Calculated properties

Within r2SCAN, GdTa3O9 in P21/m is found to have an electrons per atom (filled shells, Gd 5d) of 1.1, a band centre from the valence band top (filled shells, Gd 5d) of -2.80 eV, an electrons per atom (filled shells, Gd 4f) of 7.1, a band centre from the valence band top (filled shells, Gd 4f) of -2.43 eV, an electrons per atom (filled shells, Ta 5d) of 2.3 and a band centre from the valence band top (filled shells, Ta 5d) of -3.53 eV. Within r2SCAN, Ba4Pd2Pt in I-42d is found to have an electrons per atom (filled shells, Ba 5p) of 6.0, a band centre from the Fermi level (filled shells, Ba 5p) of -14.02 eV, an electrons per atom (filled shells, Pd 4d) of 9.7, a band centre from the Fermi level (filled shells, Pd 4d) of -2.62 eV, an electrons per atom (filled shells, Pt 5d) of 9.5 and a band centre from the Fermi level (filled shells, Pt 5d) of -2.72 eV. Y6Rh2Bi in Immm was studied in r2SCAN, where its electrons per atom (filled shells, Bi 6p) equals 3.7 and its band centre from the Fermi level (filled shells, Bi 6p) equals -3.28 eV. Within r2SCAN+rVV10, K3Ca2NpSe6 in C2/m is found to have an electrons per atom (filled shells, K 3p) of 6.0, a band centre from the valence band top (filled shells, K 3p) of -13.06 eV, an electrons per atom (filled shells, Np 6d) of 2.5, an electrons per atom (filled shells, Np 5f) of 3.9, a band centre from the valence band top (filled shells, Np 5f) of -0.86 eV and an electrons per atom (filled shells, Se 4p) of 5.0. Y2RuZn2 in Immm was studied in r2SCAN, where its electrons per atom (filled shells, Y 4d) equals 2.3, its band centre from the Fermi level (filled shells, Y 4d) equals -1.82 eV, its electrons per atom (filled shells, Ru 4d) equals 7.7, its band centre from the Fermi level (filled shells, Ru 4d) equals -1.72 eV, its electrons per atom (filled shells, Zn 3d) equals 9.9 and its band centre from the Fermi level (filled shells, Zn 3d) equals -7.32 eV. BaPdAs in P-6m2 was studied in r2SCAN+rVV10, where its electrons per atom (filled shells, As 4p) equals 4.2 and its band centre from the Fermi level (filled shells, As 4p) equals -2.28 eV. Within r2SCAN, CaFeNiGe2 in I-4m2 is found to have an electrons per atom (filled shells, Fe 3d) of 6.7, a band centre from the Fermi level (filled shells, Fe 3d) of -2.81 eV, an electrons per atom (filled shells, Ni 3d) of 8.9, a band centre from the Fermi level (filled shells, Ni 3d) of -1.92 eV, an electrons per atom (filled shells, Ge 4s) of 1.5 and a band centre from the Fermi level (filled shells, Ge 4s) of -9.12 eV. Within r2SCAN+rVV10, C12H20OS4 in P-1 is found to have an electrons per atom (filled shells, C 2p) of 2.9, a band centre from the valence band top (filled shells, C 2p) of -4.69 eV, an electrons per atom (filled shells, H 1s) of 0.6, a band centre from the valence band top (filled shells, H 1s) of -4.74 eV, an electrons per atom (filled shells, O 2p) of 4.8 and a band centre from the valence band top (filled shells, O 2p) of -3.25 eV. SrTaRh2 in P4/mmm was studied in r2SCAN, where its electrons per atom (filled shells, Ta 5d) equals 3.8, its band centre from the Fermi level (filled shells, Ta 5d) equals -3.41 eV, its electrons per atom (filled shells, Rh 4d) equals 8.4 and its band centre from the Fermi level (filled shells, Rh 4d) equals -2.82 eV. Within r2SCAN, Ta4NiAs in I422 is found to have an electrons per atom (filled shells, As 4p) of 3.6 and a band centre from the Fermi level (filled shells, As 4p) of -5.69 eV. Within r2SCAN, La2Ir3Al9 in C2/c is found to have an electrons per atom (filled shells, Al 3p) of 2.1 and a band centre from the Fermi level (filled shells, Al 3p) of -3.43 eV. LaBi3V4O16 in C222 was studied in r2SCAN, where its electrons per atom (filled shells, La 5d) equals 1.1, its band centre from the valence band top (filled shells, La 5d) equals -2.78 eV, its electrons per atom (filled shells, La 4f) equals 0.2, its band centre from the valence band top (filled shells, La 4f) equals -1.88 eV, its electrons per atom (filled shells, Bi 6s) equals 1.8 and its band centre from the valence band top (filled shells, Bi 6s) equals -7.59 eV. Within r2SCAN, ZrNiGa2 in Cmcm is found to have an electrons per atom (filled shells, Zr 4d) of 3.1, a band centre from the Fermi level (filled shells, Zr 4d) of -2.64 eV, an electrons per atom (filled shells, Ni 3d) of 8.8, a band centre from the Fermi level (filled shells, Ni 3d) of -2.52 eV, an electrons per atom (filled shells, Ga 4s) of 1.1 and a band centre from the Fermi level (filled shells, Ga 4s) of -7.50 eV. KCoSnO4 in P2/m was studied in r2SCAN+U, where its electrons per atom (filled shells, Sn 5p) equals 0.8, its band centre from the valence band top (filled shells, Sn 5p) equals -3.89 eV, its electrons per atom (filled shells, O 2p) equals 5.0 and its band centre from the valence band top (filled shells, O 2p) equals -2.43 eV. Within r2SCAN, Sc3Ni2Al in Fd-3m is found to have an electrons per atom (filled shells, Sc 3d) of 1.9, a band centre from the Fermi level (filled shells, Sc 3d) of -1.39 eV, an electrons per atom (filled shells, Ni 3d) of 8.8, a band centre from the Fermi level (filled shells, Ni 3d) of -2.03 eV, an electrons per atom (filled shells, Al 3p) of 2.7 and a band centre from the Fermi level (filled shells, Al 3p) of -2.85 eV. Within r2SCAN, TiPtGa in P63/mmc is found to have an electrons per atom (filled shells, Ga 4p) of 2.5 and a band centre from the Fermi level (filled shells, Ga 4p) of -3.73 eV. Ti2WZn in P4/mmm was studied in r2SCAN, where its electrons per atom (filled shells, Ti 3d) equals 3.0, its band centre from the Fermi level (filled shells, Ti 3d) equals -1.47 eV, its electrons per atom (filled shells, W 5d) equals 5.4, its band centre from the Fermi level (filled shells, W 5d) equals -1.63 eV, its electrons per atom (filled shells, Zn 3d) equals 9.9 and its band centre from the Fermi level (filled shells, Zn 3d) equals -7.17 eV. Within r2SCAN, Pd6Pt2Al in C2/m is found to have an electrons per atom (filled shells, Pd 4d) of 9.3, a band centre from the Fermi level (filled shells, Pd 4d) of -2.75 eV, an electrons per atom (filled shells, Pt 5d) of 9.0, a band centre from the Fermi level (filled shells, Pt 5d) of -3.04 eV, an electrons per atom (filled shells, Al 3p) of 2.0 and a band centre from the Fermi level (filled shells, Al 3p) of -4.21 eV. Within r2SCAN+U, Mg3FeSi2O8 in P21/c is found to have an electrons per atom (filled shells, Fe 3d) of 6.2, a band centre from the valence band top (filled shells, Fe 3d) of -3.22 eV, an electrons per atom (filled shells, Si 3p) of 0.9, a band centre from the valence band top (filled shells, Si 3p) of -5.77 eV, an electrons per atom (filled shells, O 2p) of 5.3 and a band centre from the valence band top (filled shells, O 2p) of -4.18 eV. Within r2SCAN+rVV10, Ba2Pd4Bi3As in P-4m2 is found to have an electrons per atom (filled shells, Ba 5p) of 6.0, a band centre from the Fermi level (filled shells, Ba 5p) of -13.55 eV, an electrons per atom (filled shells, Pd 4d) of 9.4, a band centre from the Fermi level (filled shells, Pd 4d) of -2.99 eV, an electrons per atom (filled shells, Bi 6s) of 1.8 and a band centre from the Fermi level (filled shells, Bi 6s) of -11.16 eV. Within r2SCAN, Ag5Zn3 in P4/mmm is found to have an electrons per atom (filled shells, Ag 4d) of 9.9, a band centre from the Fermi level (filled shells, Ag 4d) of -5.15 eV, an electrons per atom (filled shells, Zn 3d) of 10 and a band centre from the Fermi level (filled shells, Zn 3d) of -7.81 eV. Within r2SCAN, BaSc2Ni9 in R-3m is found to have an electrons per atom (filled shells, Ba 5p) of 5.9, a band centre from the Fermi level (filled shells, Ba 5p) of -12.85 eV, an electrons per atom (filled shells, Sc 3d) of 1.9, a band centre from the Fermi level (filled shells, Sc 3d) of -2.40 eV, an electrons per atom (filled shells, Ni 3d) of 8.9 and a band centre from the Fermi level (filled shells, Ni 3d) of -1.88 eV. BaRu(BO3)2 in R-3c was studied in r2SCAN, where its electrons per atom (filled shells, Ba 5p) equals 5.9, its band centre from the valence band top (filled shells, Ba 5p) equals -12.17 eV, its electrons per atom (filled shells, Ru 4d) equals 5.8, its band centre from the valence band top (filled shells, Ru 4d) equals -3.89 eV, its electrons per atom (filled shells, B 2p) equals 1.0 and its band centre from the valence band top (filled shells, B 2p) equals -6.29 eV. Within r2SCAN+rVV10, RbCdRuCl6 in C2 is found to have an electrons per atom (filled shells, Cl 3p) of 5.5 and a band centre from the valence band top (filled shells, Cl 3p) of -3.23 eV.